First-principles data

Calculations on pyrochlore La2Hf2O7 [Fd-3m] with r2SCAN meta-GGA (remark: the highest of several) yield a longitudinal optical phonon frequency at the Γ point of 763 cm-1. With r2SCAN+D4, we obtain for zincochromite (ZnCr2O4) (remark: the highest of several; with HSE06's ε∞) a longitudinal optical phonon frequency at the Γ point of 720 cm-1. Calculations on rock salt NbC with revPBE (remark: the same as its TO mode, since it is a metal in this method) yield a longitudinal optical phonon frequency at the Γ point of 508 cm-1. With r2SCAN+rVV10, we obtain for orthorhombic Bi2S3 (remark: the highest of several in any direction) a longitudinal optical phonon frequency at the Γ point of 305 cm-1. Calculations on MgFe2O4 [Imma] with HSE06+D3 (remark: D3 may have made this false; the highest of several in any direction) yield a longitudinal optical phonon frequency at the Γ point of 754 cm-1. Calculations on kyawthuite (BiSbO4) [C2/c] with BLYP (remark: the highest of several in any direction) yield a longitudinal optical phonon frequency at the Γ point of 654 cm-1. Calculations on olivine LiNiPO4 with BLYP (remark: the highest of several in any direction) yield a longitudinal optical phonon frequency at the Γ point of 1088 cm-1. With BLYP, we obtain for calomel (HgCl) (remark: the highest of several in any direction) a longitudinal optical phonon frequency at the Γ point of 279 cm-1. With r2SCAN+D3, we obtain for trigonal Li2ZrF6 (remark: the highest of several in any direction) a longitudinal optical phonon frequency at the Γ point of 642 cm-1. Calculations on rock salt EuS [Fm-3m] with DFT (PBEsol) (remark: the same as its TO mode, since it is a metal in this method) yield a longitudinal optical phonon frequency at the Γ point of 221 cm-1. In experiments on it, the zone-centre LO phonon is 33 meV (approximate value). Calculations on xenotime-type ScPO4 with HSEsol (remark: the highest of several in any direction) yield a longitudinal optical phonon frequency at the Γ point of 1240 cm-1. With revPBE+D3, we obtain for orthorhombic NdGaO3 (remark: the highest of several in any direction) a longitudinal optical phonon frequency at the Γ point of 622 cm-1. With r2SCAN meta-GGA, we obtain for LiYF4 [I41/a] (remark: the highest of several in any direction) a longitudinal optical phonon frequency at the Γ point of 597 cm-1. Calculations on corundum-type Mg4Ta2O9 with HSEsol (remark: the highest of several in any direction) yield a longitudinal optical phonon frequency at the Γ point of 830 cm-1. With B3LYP, we obtain for Co3O4 [Fd-3m] (remark: the highest of several) a longitudinal optical phonon frequency at the Γ point of 713 cm-1. With B3LYP, we obtain for Li2GeO3 [Cmc21] (remark: the highest of several in any direction) a longitudinal optical phonon frequency at the Γ point of 889 cm-1.